Computed values

CHCHCHCCHCH* → CHCHCHC* + C2H2* on Ru(10-11) was studied in harmonic transition-state theory on RPBE//rev-vdW-DF2, where its 200 °C forward rate constant, log10(k/s⁻¹) equals 5.5, its 300 °C forward rate constant, log10(k/s⁻¹) equals 6.8, its 400 °C forward rate constant, log10(k/s⁻¹) equals 7.8 and its log10 of the backward rate constant in site⁻¹ s⁻¹ at 300 °C and unit coverages equals 0.0. the reaction CH3C(CH)(CH3)NH2* → CH3C(C)(CH3)NH2* + H* on Ir(111) was studied in harmonic transition-state theory on RPBE//rev-vdW-DF2, where its 200 °C forward rate constant, log10(k/s⁻¹) equals 8.7, its 300 °C forward rate constant, log10(k/s⁻¹) equals 9.5, its 400 °C forward rate constant, log10(k/s⁻¹) equals 10.1 and its log10 of the backward rate constant in site⁻¹ s⁻¹ at 300 °C and unit coverages equals 7.4. MoOF3(a) → MoF3(a) + O(a) on the Mo(111) facet was studied in harmonic transition-state theory on rev-vdW-DF2 (remark: this method missed its lab check on barriers), where its 200 °C forward rate constant, log10(k/s⁻¹) equals 5.6, its 300 °C forward rate constant, log10(k/s⁻¹) equals 6.8, its 400 °C forward rate constant, log10(k/s⁻¹) equals 7.7 and its log10 of the backward rate constant in site⁻¹ s⁻¹ at 300 °C and unit coverages equals 3.2. the reaction CH3CH2CH2C* → CH3CH2CHC* + H* on Al/Ni-terminated NiAl(110) was studied in harmonic transition-state theory on r²SCAN+rVV10//rev-vdW-DF2 (remark: the same calculation in rev-vdW-DF2 missed its lab check on barriers), where its 200 °C forward rate constant, log10(k/s⁻¹) equals 7.4, its 300 °C forward rate constant, log10(k/s⁻¹) equals 8.4, its 400 °C forward rate constant, log10(k/s⁻¹) equals 9.2 and its log10 of the backward rate constant in site⁻¹ s⁻¹ at 300 °C and unit coverages equals 7.2. Within harmonic transition-state theory on optB88-vdW//rev-vdW-DF2, Si3H8* -> SiH3SiHSiH3* + H* on δ-Ni2Si(100) with Ni termination, in the b < a < c setting (remark: the same calculation in rev-vdW-DF2 missed its lab check on barriers; an adsorbate has partly split; the barrier may be too low, as DFT didn't follow the whole path; it probably has a faster way to split) is found to have a 200 °C forward rate constant, log10(k/s⁻¹) of 8.9, a 300 °C forward rate constant, log10(k/s⁻¹) of 9.8 and a 400 °C forward rate constant, log10(k/s⁻¹) of 10.4. Within harmonic transition-state theory on RPBE//rev-vdW-DF2, decomposition of adsorbed CCCCC to adsorbed CCCC and adsorbed atomic carbon on the Rh(111) surface is found to have a 200 °C forward rate constant, log10(k/s⁻¹) of 0.7, a 300 °C forward rate constant, log10(k/s⁻¹) of 2.8, a 400 °C forward rate constant, log10(k/s⁻¹) of 4.3 and a log10 of the backward rate constant in site⁻¹ s⁻¹ at 300 °C and unit coverages of 1.3. bond scission in adsorbed CNH yielding CN* + H* on the Si/Ti-terminated (131) plane of the C54 polymorph of TiSi2 (Miller indices for a < b < c) was studied in harmonic transition-state theory on r²SCAN+rVV10//rev-vdW-DF2 (remark: the same calculation in rev-vdW-DF2 missed its lab check on barriers), where its 200 °C forward rate constant, log10(k/s⁻¹) equals 4.0, its 300 °C forward rate constant, log10(k/s⁻¹) equals 5.7, its 400 °C forward rate constant, log10(k/s⁻¹) equals 6.8 and its log10 of the backward rate constant in site⁻¹ s⁻¹ at 300 °C and unit coverages equals 4.5. the reaction Al(Me-amd)I2* → AlI2* + Me-amd* on Al-terminated θ-CuAl2(001) (Me-amd: N,N'-dimethylacetamidinate) was studied in harmonic transition-state theory on r²SCAN+rVV10//rev-vdW-DF2 (remark: the same calculation in rev-vdW-DF2 missed its lab check on barriers; only an estimate, as no saddle converged), where its 200 °C forward rate constant, log10(k/s⁻¹) equals 6.1, its 300 °C forward rate constant, log10(k/s⁻¹) equals 7.5, its 400 °C forward rate constant, log10(k/s⁻¹) equals 8.5, its log10 of the backward rate constant in site⁻¹ s⁻¹ at 300 °C and unit coverages equals 7.9 and its common logarithm of the reaction probability per molecule striking the surface from the gas at 300 °C equals 0.0.